Compound	Symmetry	System	Theory	Remark	Result
CdZnO2	P3m1	-1.5% biaxial strain in the (0001) plane	SevenNet-0 (machine-learned potential)	-	strain energy 2.964 meV per atom; mean biaxial stress (tension positive) -2.198 GPa
GaAlBi2	P3m1	-4.5% uniaxial strain along [0001], other dimensions held	PET-OMat-S (machine-learned potential)	-	strain energy 16.37 meV per atom; uniaxial normal stress (compression negative) -3.562 GPa
ordered Zr$_{0.25}$Ti$_{0.75}$O$_2$	C222, no. 21	+2% uniaxial strain along [001], other dimensions held	GFN1-xTB (tight binding)	-	strain energy 3.179 meV per atom; uniaxial normal stress (compression negative) 4.557 GPa
Al$_8$Co$_3$Ir$_5$	Amm2, no. 38	-1% biaxial strain in the (100) plane	SevenNet-0 (machine-learned potential)	-	strain energy 0.888 meV per atom; mean biaxial stress (tension positive) -1.091 GPa
Ti$_3$SeS$_2$	Cm, no. 8	-1.6% uniaxial strain along [100]	CHGNet 0.3.0 (machine-learned potential)	-	strain energy 1.074 meV per atom; uniaxial normal stress (compression negative) -1.442 GPa
ZrGeO$_4$	I$\bar{4}$m2, no. 119	+1.5% biaxial strain in the (110) plane	PBEsol+D3(BJ)-ATM	-	strain energy 3.775 meV per atom; mean biaxial stress (tension positive) 3.262 GPa
Si$_6$CGe$_5$	P3m1, no. 156	-1.5% biaxial strain in the (0001) plane	PBEsol	doubtful	strain energy 5.642 meV per atom
CaMnSi	P4/nmm	+1.5% uniaxial strain along [001], other dimensions held	MACE-MPA-0 (machine-learned potential)	doubtful: it relaxed to a cell whose proportions differ from the given one's by over 8%	strain energy 0.579 meV per atom; uniaxial normal stress (compression negative) 0.632 GPa
ordered VS$_{0.5}$Se$_{1.5}$	P3m1, no. 156	-2% biaxial strain in the (0001) plane	LDA	doubtful	strain energy 10.45 meV per atom; mean biaxial stress (tension positive) -4.112 GPa
CsErSe₄	P4/nbm, #125	uniaxial [001] strain of +1.6%, laterally clamped	SevenNet-l3i5 (machine-learned potential)	not the ground state	strain energy 0.968 meV per atom; uniaxial normal stress (compression negative) 0.636 GPa
Mo$_2$NbZr$_3$N$_6$	Cm, no. 8	+1% biaxial strain in the (010) plane	PET-MAD-S 1.6 (machine-learned potential)	-	strain energy 3.578 meV per atom; mean biaxial stress (tension positive) 5.073 GPa
VO2	I4/mmm	+3% uniaxial strain along [001]	SevenNet-0 (machine-learned potential)	-	strain energy 2.405 meV per atom; uniaxial normal stress (compression negative) 1.042 GPa